Calculated properties

protonolysis reaction SiH₂FI(g) + HF(g) → SiH₂F₂(g) + HI(g) by ωB97X-D3(BJ) -> r(Si–I) of the reacting bond in the first reactant 2.41 Å, MBO of the reacting Si–I bond in reactant 1 1.18, Hirshfeld charge of Si in the first reactant 0.39 e, d(H–F) of the reacting bond in the second reactant 0.93 Å, Mayer bond order (MBO) of the reactive H–F bond in the second reactant 0.97